First-principles data

1. gas-phase reaction BiF3 → BiF2 + F: a collision-limit estimate on r²SCAN-D4//PBE0-D3(BJ) (remark: not checked against measurements) maximum possible log10 k∞ at 200 °C, k∞ in s⁻¹ -30.7, maximum possible log10 k∞ at 300 °C, k∞ in s⁻¹ -22.4, maximum possible log10 k∞ at 400 °C, k∞ in s⁻¹ -16.5
2. amorphous In-Ga-Zn oxide (In:Ga:Zn = 4:1:1), O atom (bonded to 3 In; 3.81 Å from the defect) at interstitial H (charge -1; as a hydroxyl; nearest metals Zn at 2.5 Å, In at 2.8 Å, In at 2.8 Å, Ga at 3.0 Å and Ga at 3.1 Å): HSE06 on r²SCAN geometries (remark: such values missed their lab check; a learned potential made the glass; it may ionize in a larger cell; metals trap two of the electrons, and in HSE06 such forms are almost never as stable as charge +1) ¹⁷O quadrupolar coupling constant C_Q 5.42 MHz
3. unsupported (100) nanosheet comprising 3 cationic layers of orthorhombic Pca21-ZrO₂, polar axis [001], no adsorbates: one-shot HSE06 on r²SCAN+rVV10 orbitals and geometries (remark: not checked against measurements; the film left that phase as it relaxed, and what it became depends on the search) surface excess energy per unit area relative to the parent crystal, averaged over both sides 1.286 J m-2, excess energy over the monoclinic bulk crystal (space group P21/c) 750.9 meV per cation
4. zincblende Si₀.₅Ge₀.₅ [F4̄3m], Geᵢ, an ordered alloy, charge +1, spin 1/2, about Cs symmetry, nucleus: Si with 2 Si at 2.44 Å and 4 Ge at 2.47 to 2.62 Å, part of the defect and with the most spin: r²SCAN on HSE06 geometries (remark: this charge is never the stable one; the isotropic part lacks core polarization) isotropic part of the ²⁹Si hyperfine tensor -124 MHz, anisotropic ²⁹Si hyperfine constant b (A∥ = a + 2b) -36.5 MHz
5. bare Ru(0001), reaction HfCp(NMe2)3 → C11H22HfN3* + H* (by C-H scission; HfCp(NMe2)3 = (cyclopentadienyl)tris(dimethylamido)hafnium) at a full inhibitor layer of acetic acid (bound by AcOH → C2H3O2* + ½ H2; 7.6 per nm²), less one molecule per cell,, 1.57 nm² cell: optB88-vdW//r²SCAN+rVV10 (remark: not checked against measurements) transition-state energy relative to the separated reactants 0.67 eV, activation energy E_a referenced to the adsorbed state 1.48 eV, ΔE‡ shift of the TS level by the inhibitor (inhibited − uninhibited, best site on each) 2.85 eV
6. HBr-adsorbed Ge(100) (θ = 6.3 HBr/nm², clean starting surface: p(2×2), buckled dimers), reaction HBr(g) → HBr(surface, split or whole), in-plane supercell area: 1.28 nm2: HSE06//r²SCAN+rVV10 (remark: r2SCAN+rVV10 missed its lab check on metals; a rebuilt layer, which a real surface needn't reach) mean differential reaction energy over the range from zero to this coverage -1.13 eV, coverage-averaged reaction energy, 4.7 nm⁻² → this coverage -0.32 eV
7. bare Si(100), with buckled dimers (p(2×2)), C atom (in C2H6N; bonded to 3 H and N; 2.1 Å above the adsorbate-free surface's top heavy atom) of reacted Sn(NMe2)4 (split into C6H18N3Sn (on Si) and C2H6N (on Si)), coverage 0.85 per nm²: HSE06 ΔSCF on r²SCAN+rVV10 geometries (remark: not checked against measurements; other products may be lower) XPS chemical shift of C 1s relative to carbon bonded to 3 H and N in gaseous tetrakis(dimethylamino)tin 0.03 eV
8. clean GaN (101̄0) facet, reaction Al(CH3)3(g) → Al(CH3)2* + CH3* (dissociative adsorption; Al(CH3)2 goes to the N atom and CH3 to the Ga atom) at two top atoms that surface each other across a trough (bare Ga and bare N), 1.32 nm² simulation cell: r²SCAN+rVV10 (remark: this method missed its lab check on barriers) E_a (relative to the adsorbed state) 0.08 eV, transition-state energy relative to the separated reactants -2.05 eV, barrier for the reverse reaction 0.40 eV
9. the reaction Mo(PhMe)2(g) + 28 N2O(g) → Mo(s) + 14 CO2(g) + 8 H2(g) + 28 N2(g): optB88-vdW//rev-vdW-DF2 (remark: this method missed its lab check, putting depositions too far uphill) electronic contribution to the reaction energy -65.77 eV, Gibbs reaction energy at 200 °C, all gases at 1 bar each -82.56 eV, Gibbs reaction energy at 300 °C, all gases at 1 bar each -85.52 eV, Gibbs reaction energy at 400 °C, all gases at 1 bar each -88.54 eV
10. a regular Si-O bond near the interface of SiO2 on Si0.75Ge0.25(001) strained to Si, 0.6 Å into the Si0.75Ge0.25 from interface 1, total charge 0, reaction: Si-O + H2O → Si-OH + H-O: r²SCAN+rVV10 (remark: one path at one site in one model; the products have a lower arrangement; not checked against measurements) formation energy of the final state from the neutral site and gas-phase H₂O 1.14 eV
11. gaseous GeCl2I⁻, singlet, anion of: dichloroiodogermyl radical: ωB97X-D3(BJ) Hirshfeld charge q(Ge) 0.05 e, Hirshfeld partial charge on each chlorine atom -0.34 e, Hirshfeld charge q(I) -0.37 e
12. gas-phase EI fragmentation GeCl₃(OSiH₃) + e⁻ → [GeCl₂(OSiH₃)]⁺ + Cl + 2e⁻: PBE0-D3(BJ)//ωB97X-D3(BJ) (remark: not checked against measurements) E_th (thermochemical, 0 K) 11.94 eV
13. the La adatom on La-terminated C15 Al2La(331), ideal cut, lowest-energy termination: DFT (r2SCAN) (remark: not checked against measurements; its lowest form is La on Al's site plus Al adatom; uses lower magnetic states in which it wasn't relaxed; this ideal face wouldn't be stable in equilibrium) hop-rate prefactor along [1̄10] (Vineyard, harmonic approximation) 2.1 THz, ν_imag at the saddle point (magnitude), along [1̄10] 1.0 THz
14. initially bare amorphous InGaZnO4, after replacing 1.7 O per nm² by 2 F each, 1.16 nm² cell: r²SCAN+rVV10 (remark: from a provisional projection; one patch of a glass that a learned potential made) mean ICOHP per F-Ga bond, added F with 1 Ga neighbors -7.25 eV, mean F-Ga bond order (ICOBI) for added F bonded to 1 Ga 0.70
15. alpha-quartz O₂Si, Nᵢ, charge 0, spin 1/2, about C1 symmetry, nucleus: Si with 4 O at 1.61 Å, 4.23 Å from the atom with the most spin: r²SCAN on HSE06 geometries N↑ − N↓ in the atom's Voronoi cell 0.000 electrons
16. the aqueous equilibrium [MoO2(H2O)4]²⁺ ⇌ [MoO2(OH)(H2O)3]⁺ + H⁺: PBE0-D3(BJ)/SMD//B3LYP-D4 with 12 explicit outer waters (remark: the same calculation in ωB97M-V/SMD missed its lab check; the method's mean absolute error on like measurements is 2.2 log units) pK_a at 25 °C -3.6
17. amorphous HfO2 with 6.7 OH per nm², reaction Si(nBu)(OH)3 → C4H11O3Si* + H* (by O-H scission; Si(nBu)(OH)3 = butyltrihydroxysilane), 1.19 nm² cell, gas at 10 Pa: transition-state theory on optB88-vdW//r²SCAN+rVV10 (remark: r2SCAN+rVV10 missed its lab check on sticking probabilities; one patch of a glass that a learned potential made; other bonds change too; the product can fall back, so it assumes a further step that takes 1 s; the product is barely a minimum) log10 of the net rate per site in s⁻¹ at 150 °C, for this reaction in the absence of competing ones -3.1, log10 of the net rate per site in s⁻¹ at 250 °C, for this reaction in the absence of competing ones -2.5, log10 of the net rate per site in s⁻¹ at 350 °C, for this reaction in the absence of competing ones -3.5, log10 of the net rate per site in s⁻¹ at 450 °C, for this reaction in the absence of competing ones -5.3
18. gas-phase DI process e⁻ + SiCl₂(OH₂) → 2e⁻ + SiCl₂⁺ + H₂O: PBE0-D3(BJ)//ωB97X-D3(BJ) (remark: not checked against measurements) E_th (thermochemical, 0 K) 9.95 eV
19. an O vacancy with added F near the interface of amorphous HfO2 on monolayer MoS2, 1.1 Å into the amorphous HfO2 from interface 1: HSE06+D3(BJ) (remark: one site in one model; the defect moves or rebonds away from this site; a lower structure may be missing; not checked against measurements) binding energy (positive if bound) relative to a free F atom (Fermi level at the VBM of monolayer MoS2) 3.21 eV, binding energy (positive if bound) relative to a free F atom (Fermi level at mid-gap of monolayer MoS2) 4.27 eV, binding energy (positive if bound) relative to a free F atom (Fermi level at the CBM of monolayer MoS2) 5.33 eV
20. bare Cu(100), reaction aniline → C6H6N* + H* (by C-H scission), 1.01 nm² cell, gas at 10 Pa: transition-state theory on optB88-vdW//r²SCAN+rVV10 (remark: r2SCAN+rVV10 missed its lab check on sticking probabilities; with estimated vibrations) lg(k/s⁻¹) for the reaction starting from the adsorbed state, 250 °C 1.3
21. polar orthorhombic (Pca21) ZrO2 with Sc on 12.5% of the cation sites and F on 6.25% of the anion sites, stress-free, one quasi-random Zr28Sc4O60F4 cell, uniform polarization reversal with the polar and spacer layers swapping roles: r²SCAN+rVV10 (remark: this method missed its lab check; real films switch at far lower fields) intrinsic coercive field for forward switching, from the steepest slope of the energy path 12.9 MV/cm, intrinsic E_c from the steepest slope of the path (backward) 6.5 MV/cm
22. single Mn atom on freestanding 1T-SnS₂ monolayer with one S vacancy in the top S layer, relaxed adsorption geometry, approach from above, periodic sheet of 47 atoms: HSE06+rVV10 on r²SCAN+rVV10 geometries absolute HOMO level on the vacuum scale, atom side -5.77 eV, LUMO level, with the atom-side vacuum level as zero -4.64 eV
23. 2H-Se₂W, Hf_W: r²SCAN+rVV10 with HSE06 band edges (remark: a lower state may be missing) upper limit of the stable charge-state range 0.00 e
24. β-Si₃N₄(0001) (F: 6.0 nm⁻², NH: 6.0 nm⁻²) plus 2.7 adsorbed HF per nm², reaction HF(g) → HF(surface, split or whole), in-plane supercell area: 1.50 nm2: (RPA+rSE)@PBEsol//r²SCAN+rVV10 (remark: not checked against measurements; a rebuilt layer, which a real surface needn't reach) mean differential reaction energy over the range from zero to this coverage -1.02 eV
25. N_O near the a-SiO₂/a-InGaZnO₄ interface (model 2), in the amorphous InGaZnO₄, 1.5 Å away from interface 1: hybrid DFT (HSE06) (remark: one site in one model; a metastable level; the glass itself may hold the carrier; this method missed its lab check) defect level (+2/+1) above E_V of a-InGaZnO₄ 0.98 eV
26. the reaction SiCl2* → SiCl* + Cl* on Si-terminated IrSi(011) (axes b < a < c): harmonic transition-state theory on RPBE//rev-vdW-DF2 log10 of the rate constant of the forward reaction in s⁻¹ at 200 °C 9.9, log10 of the rate constant of the forward reaction in s⁻¹ at 300 °C 10.4, log10 of the rate constant of the forward reaction in s⁻¹ at 400 °C 10.8, log10 of the reverse rate constant in s⁻¹ at 300 °C, per site at unit coverages 8.0, log10 of the fraction of gas-phase collisions with the surface that lead to reaction at 300 °C 0.0
27. S substituting for W at the tetragonal WSi₂(110)/Ti-terminated TiN(111) coincidence interface, Γ = 1/0.71 atoms/nm², 4:9 interface supercell, twisted by 0.2°, TiN lattice strained 1.2% and 0.4%: DFT (r2SCAN) (remark: this method missed its lab check; an idealized interface, with no sites tried inside the TiN; the conductor would break within itself first) Rice-Wang strengthening energy per solute atom (positive = strengthening, negative = embrittling), solute remaining on the WSi₂ surface -3.22 eV, solute effect on work of separation, ΔW_sep per unit area, solute on the WSi₂ cleavage surface -0.73 J m-2
28. gaseous GaF2Br, name: bromodifluorogallium: ωB97M-V//ωB97X-D3(BJ) (remark: not checked against measurements) adiabatic ionization energy (AIE) 11.31 eV, EA (vertical) 0.61 eV, electron affinity (adiabatic) 1.90 eV, vertical detachment energy of the anion 3.21 eV
29. zincblende InP, Bi_In, neutral charge state: HSE06 (partly with r²SCAN force constants) + T-matrix and Boltzmann transport (remark: the same calculation in r2SCAN missed its lab check; from a small supercell, whose images affect the defect strongly) lattice thermal conductivity (LTC) with 1 × 10^17 defects/cm^3 at T = 300 K 70.1 W/m·K, k_L (300 K, defect conc. 1e18 cm⁻³) 60.7 W/m·K, lattice heat conductivity for 1 × 10¹⁹ defects per cubic centimeter at 300 K 40.6 W/m·K, lattice thermal conductivity at 300 K for a defect concentration of 1 × 10²⁰ cm⁻³ 21.5 W/m·K, lattice thermal conductivity κ_L (300 K, 1e21 defects/cm³) 7.80 W/m·K
30. the gas-phase ion-pair formation e⁻ + CuCp(C2Me2) → Cu(C2Me2)⁺ + Cp⁻ + e⁻, C2Me2: 2-butyne: B2GP-PLYP-D3(BJ)//ωB97X-D3(BJ) (remark: not checked against measurements) E_th (thermochemical, 0 K) 7.58 eV
31. polar Pca2₁ HfO₂ containing Ca on 3.12% of cation sites together with compensating O-site vacancies on 1.56% of O sites, (111) thin film under -2% epitaxial strain, equal biaxial, one Hf₃₁CaO₆₃ SQS supercell, single-domain, Cartesian 1 along the longest lattice vector of the polar cell, 3 along +P with fluorite as the zero of polarization: r²SCAN+rVV10 (remark: not checked against measurements) piezoelectric strain coefficient d33,f of a clamped thin film, normal to the film plane -3.05 pm/V
32. transition state in the aqueous cleavage of the Ge-Si bond of Ge(SiH3)F2-SiH3 (a cluster model of SiGe) by HF, 3 further explicit waters, etchant at 1 mol/L, direct path with no adduct; at this point: Ge-F forms, Ge-Si breaks and 3 H transfers: ωB97M-V/SMD//B3LYP-D4 Wiberg bond index of the Ge–Si bond to the leaving group 0.13, IAO partial charge of the central Ge 1.41 e, IAO partial charge of the leaving silicon atom -0.11 e, Wiberg bond index of the forming Ge–F bond 0.62